{"formula": "Mn4FeAl5", "sg": "P4/mmm", "case": "neutral vacancy on the Mn sublattice (V_{Mn}) (site 2 of 2), supercell of 40 atoms", "xc": "BEEF-vdW", "density of states within about 0.4 eV of the Fermi level [states/eV per atom]": 0.786, "spin polarisation near the Fermi level [%]": -36.68, "net spin moment of the cell [μB]": 34.32, "largest spin moment on one atom [μB]": 2.386}
{"formula": "Ir3NiB3", "sg": "R-3", "xc": "r2SCAN", "density of states within about 0.4 eV of the Fermi level [states/eV per atom]": 0.346}